| Crystal | Symmetry | System | Theory | Remark | Result |
|---|---|---|---|---|---|
| tetragonal (P42/nmc) Hf0.5Zr0.5O2 with Al on 6.25% of the cation sites and H on 3.12% of the anion sites | - | stress-free, one quasi-random Hf15Zr15Al2O62H2 cell | r²SCAN+rVV10 | the tetragonal cell is distorted, and is tetragonal only on average; the cell is held, and may deform if free | Z*(Al), mean 3.25 e; Z*(Hf), mean 5.19 e; Z*(Zr), mean 5.28 e; Z*(O), mean -2.61 e; Z*(H), mean -0.98 e |
| amorphous gallium-zinc oxide (5:1 Ga:Zn) | - | Zn atom (bonded to 4 O at 1.93 to 2.03 Å), quenched structure 7, no defects | HSE06 on r²SCAN geometries | such values missed their lab check; a learned potential made the glass | electric quadrupole interaction constant C_Q(⁶⁷Zn) 12.9 MHz |
| HfO2 with the monoclinic P21/c structure, Y acceptors on 12.5% of the cation sublattice, O-site vacancies (3.12%) providing charge compensation | - | in-plane lattice fixed to the polar phase's (001) plane at -2% biaxial strain, most stable orientation of this phase, one Hf28Y4O62 special quasirandom structure | DFT (LDA) | not checked against measurements | theoretical band gap (counting any defect levels) 3.69 eV |
| bare GaSb(110) | - | etch step *Ga + *SbH2 + HBr(g) → *Ga-Br + SbH3(g) (HBr turning SbH2 into SbH3; once the site has reacted with 2 HBr), 1.58 nm² cell | r²SCAN+rVV10 | not checked against measurements; a higher saddle may lie on the way; the barrier may be largely the molecule's release from another site; the saddle covers only a later part of the step | activation energy from the adsorbed state 0.64 eV; ΔE‡ measured from the separated reactants 0.11 eV |
| monoclinic ZrO2 | P21/c | interstitial Pd, in the lowest form on its migration path | DFT-HSE06 | not checked against measurements | algebraically smallest eigenvalue of P_ij, the elastic dipole tensor, in the +2 charge state with E_F at the valence-band edge (positive if the crystal expands) 7.2 eV; elastic dipole P_mid (intermediate eigenvalue, positive for outward expansion of the crystal), charge +2, E_F = VBM 15.3 eV; largest elastic dipole eigenvalue at charge +2, Fermi energy at the valence-band maximum (positive if the lattice expands) 17.3 eV |
| excess Rh atom in non-crystalline Ta2O5 | - | q = +1, average of the lowest-energy sites of the cells | DFT-r2SCAN | a learned potential made the glass | atoms-in-molecules (AIM) charge on Rh 0.66 e; total spin moment M_tot 0.0 Bohr magnetons |
| MoN | Pnma, #62 | O hopping between interstitial positions, O on the N site with that atom kicked out in the ground state, along the fastest diffusion direction, [010] | r²SCAN + harmonic transition-state theory | not checked against measurements; the lowest interstitial has a host atom off its site, which may take a high barrier to reach; in the undisturbed crystal it would dissolve less, bind to vacancies much more strongly and perhaps move faster; the small cell strains the saddle, raising its energy; one saddle of the network is mostly a move of host atoms, with an assumed prefactor; one hop wasn't confirmed by a DFT saddle, so a barrier may be higher; a lower path may have been missed; most of the impurity would be trapped at vacancies, so a measured diffusivity would be lower; reaching this path from the most stable site may cost more | common logarithm of the diffusion constant in m² s⁻¹ at 100 °C -42.2; common logarithm of the diffusion constant in m² s⁻¹ at 400 °C -26.6; common logarithm of the diffusion constant in m² s⁻¹ at 800 °C -19.3; effective activation energy of diffusivity, −k_B d(ln D)/d(1/T), at 400 °C 2.60 eV; log10 D_0 (D_0 in m²/s, T = 400 °C) -7.1 |
| amorphous indium gallium zinc oxide with an atomic ratio of In:Ga:Zn = 3:2:1 | - | Zn atom (bonded to 4 O; 3.49 Å from the defect) at interstitial H (charge +1; as a hydroxyl; nearest metals Ga at 2.4 Å, Zn at 2.5 Å, Ga at 2.8 Å, Zn at 2.9 Å and Ga at 3.1 Å) | LAK on r²SCAN geometries | such values missed their lab check; a learned potential made the glass | electric quadrupole interaction constant C_Q(⁶⁷Zn) -19.5 MHz |
| α-cristobalite SiO2(101) with 4.9 single silanols per nm² | - | etch step (*O)SiF3 + HCl(g) + NH3(g) → *OH + NH3(g) + SiClF3(g) (HCl breaking the last Si-O back bond, with NH3 as the proton's relay; once the site has reacted with 2 HF), 1.63 nm² cell | transition-state theory on rev-vdW-DF2//r²SCAN+rVV10 | r2SCAN+rVV10 missed its lab check on barriers; a higher saddle may lie on the way; a proton is already shared or passed in the adsorbed state; the products lie above the transition state; the saddle covers only a later part of the step | log10 of the rate constant in s⁻¹ for reaction from the adsorbed state at 25 °C -11.9; log10 of the rate constant in s⁻¹ for reaction from the adsorbed state at 250 °C -1.5; log10 of the rate constant in s⁻¹ for reaction from the adsorbed state at 600 °C 4.1 |
| the reaction CH3CH* + O* → CH2CH* + OH* on Ir(100) | - | - | rev-vdW-DF2 | not checked against measurements | reaction energy at infinite separation of the adsorbed species -0.53 eV |
| the reaction Si2H6* → 2 SiH3* on Si-terminated IrSi(011) (axes b < a < c) precovered with 2.5 CH2CHCH2 per nm² | - | 1.57 nm² cell | RPBE//rev-vdW-DF2 | not checked against measurements; it may split as it lands | reaction energy at infinite separation of the adsorbed species -1.90 eV |
| gas-phase dissociative electron attachment e⁻ + LaH(iPr)2 → La(iPr)2⁻ + H | - | - | CCSD(T)//ωB97X-D3(BJ) | not checked against measurements; spin-contaminated | thermodynamic threshold (T = 0 K) 2.29 eV |